Calculated properties

Crystal & Case & Functional & Remark & Mean length of the Si-O bonds to the surface [Å] & Mean Bader charge of a molecule's largest adsorbed fragment [e] & Change in the cell's dipole moment from the uninhibited surface (positive if its positive end points outward) [e Å] \\
\hline
amorphous HfO2 with 6.7 OH/nm² & inhibitor layer of hexamethyldisilazane (bound by SiMe3(NHSiMe3) + H* → SiC3H9* + SiC3H11N), in-plane cell area 1.19 nm², areal density of 0.8 molecules/nm² & r2SCAN+rVV10 & one patch of a glass that a learned potential made; this layer may not form & 1.63 & 0.83 & -0.01 \\